| formula | case | method | Hirshfeld charge on Se [e] | Hirshfeld charge on Cl [e] | q_Hirshfeld(OSiMe3) [e] |
|---|---|---|---|---|---|
| gaseous SeCl(OSiMe3) | name: chloro(trimethylsiloxo)selenium | ωB97X-D3(BJ) | 0.21 | -0.11 | -0.11 |